crystal  symmetry  theory  result
Sc₄GeTe₃  Pm3̄m  GAM  bulk elastic modulus 57 GPa
InAlPSb  P2₁/m  HSE06  formation energy per atom -0.13 eV per atom